DFT results

We ran PBEsol on InGaAsSb (P3m1, no. 156) ([0001]–[1-100] shear strain: +4.5%) and found that its lowest optical phonon at the zone centre (negative if imaginary) is 37.49 cm⁻¹.

We ran rev-vdW-DF2 on SiC (P-6m2) and found that its lowest optical phonon at the zone centre (negative if imaginary) is 65.60 cm⁻¹.

When InGaAl2Sb4 (Cm, no. 8) is calculated with PET-MAD-S 1.6 (machine-learned potential), the lowest optical phonon at the zone centre (negative if imaginary) is 39.39 cm⁻¹.

When WMo2 (P-3m1, no. 164) (biaxially strained by -1% in the (0001) plane) is calculated with PET-MAD-S 1.6 (machine-learned potential), the lowest optical phonon at the zone centre (negative if imaginary) is 160.2 cm⁻¹.

We ran PET-MAD-S 1.6 (machine-learned potential) on SrAl2Ga2 (P-3m1, no. 164) and found that its lowest optical phonon at the zone centre (negative if imaginary) is 89.03 cm⁻¹.

We ran MACE-MPA-0 (machine-learned potential) on In2GaScTe6 (P-6m2, no. 187) and found that its lowest optical phonon at the zone centre (negative if imaginary) is -81.88 cm⁻¹.

When LiGaO2 (P4/mmm, no. 123) is calculated with PBE+D3 (remark: doubtful), the lowest optical phonon at the zone centre (negative if imaginary) is 132.8 cm⁻¹.

We ran PET-OMat-S (machine-learned potential) on NaCl-type ScAs (biaxially strained by -1% in the (001) plane) and found that its lowest optical phonon at the zone centre (negative if imaginary) is 213.7 cm⁻¹.